Calculated properties

r²SCAN+rVV10 predicts that a free-standing (110) film of 6 cation layers cut from tetragonal (P42/nmc) Hf0.5Zr0.5O2 (indexed on a 3.6 × 3.6 × 5.2 Å cell, Hf and Zr in alternate planes, with 2 HF taken up on each face per 26 Å² cell) (remark: not checked against measurements; it may have no barrier to the lower form; only metastable) has an average metal–fluorine bond distance for surface F bonded to 2 cations of 2.20 angstrom, a ⟨q_Bader⟩ of surface F_2c of -0.77 e, an average M–OH bond length for surface OH coordinated to 2 cations of 2.16 angstrom and a mean net Bader charge of OH bridging 2 cations at the surface of -0.64 e. r²SCAN+rVV10 predicts that a free-standing (110) film of 10 cation layers cut from rock salt (Fm-3m) MgO (2×2 cell, with 5 HF taken up on each face per 50 Å² cell) (remark: not checked against measurements) has an average metal–fluorine bond distance for surface F bonded to 2 cations of 1.89 angstrom, a ⟨q_Bader⟩ of surface F_2c of -0.86 e, an average metal–fluorine bond distance for surface F bonded to 4 cations of 2.04 angstrom, a ⟨q_Bader⟩ of surface F_4c of -0.89 e, an average M–OH bond length for surface OH coordinated to 2 cations of 1.93 angstrom and a mean net Bader charge of OH bridging 2 cations at the surface of -0.80 e. r²SCAN+rVV10 gives a free-standing (001) slab of polar orthorhombic (Pca21) HfO2 with 6 cation layers (polar axis c, with 1 HF taken up on each face per 26 Å² cell, faces named by its polarization as cut) (remark: not checked against measurements; the film left that phase as it relaxed, and what it became depends on the search) an avg. F bond length (F CN = 2, negative polar face) of 2.17 angstrom, an avg. F Bader charge (bound to 2 cations, negative polar face) of -0.77 e, an avg. O bond length (O CN = 2, negative polar face) of 1.96 angstrom, an avg. O Bader charge (bound to 2 cations, negative polar face) of -1.24 e, an avg. O bond length (O CN = 3, negative polar face) of 2.08 angstrom and an avg. O Bader charge (bound to 3 cations, negative polar face) of -1.30 e. r²SCAN+rVV10 gives a free-standing (111) slab of polar orthorhombic (Pca21) ZrO2 with 2 cation layers (polar axis c, with 4 × (O replaced by 2 F) on each face per 46 Å² cell, faces named by its polarization as cut) (remark: not checked against measurements; the film left that phase as it relaxed, and what it became depends on the search; the phase may yet survive in DFT) a mean bond length of F bound to 2 cations (inside the film) of 2.18 Å, a mean Bader charge of F bound to 2 cations (inside the film) of -0.78 e, a mean bond length of F bound to 3 cations (inside the film) of 2.26 Å and a mean Bader charge of F bound to 3 cations (inside the film) of -0.79 e.